Computed values

With ωB97M-V/SMD//B3LYP-D4, we obtain for the NH₃-assisted aqueous-phase reaction GeH₂(GeH₃)-GeH₃ + H2O (Ge–Ge cleavage, Ge cluster model) (3 further explicit waters, etchant at 1 mol/L, direct path with no adduct) (remark: this method missed its lab check) a reactant-complex free energy at 25 °C, referenced to the free reactants of 28.3 kJ mol⁻¹, a ΔG of the intermediate vs. separated reactants (bond broken, new group bound to the center, 25 °C) of 115.5 kJ mol⁻¹, a G(TS2) − G(separated reactants) for H transfer at 25 °C of 145.1 kJ mol⁻¹ and a free energy of the product complex with respect to the isolated reactants at 25 °C of 41.1 kJ mol⁻¹.
Calculations on Si–O bond cleavage by HF in the low-k organosilicate cluster model Si(OSiH₃)₂(CH₃)-OSiH₃ in aqueous solution (3 further explicit waters, etchant at 1 mol/L, associative path) with ωB97M-V/C-PCM//B3LYP-D4 (remark: this method missed its lab check) yield a reactant-complex free energy at 25 °C, referenced to the free reactants of 35.7 kJ mol⁻¹, a G(TS1) − ΣG(isolated reactants) at 25 °C (Si–F bond formation and 2 H transfers) of 84.5 kJ mol⁻¹, a ΔG of the adduct intermediate with respect to the separate reactants at 25 °C of 79.6 kJ mol⁻¹ and a free energy of the product complex with respect to the isolated reactants at 25 °C of 30.8 kJ mol⁻¹.